Simulation summary

Sr2CaGa2P4 (P1) / LDA (remark: doubtful: it includes the strain energy of another functional's geometry) / mixing energy relative to Sr$_3$Ga$_2$P$_4$ and Ca$_3$Ga$_2$P$_4$ in the C2/c structure 1.142 meV atom⁻¹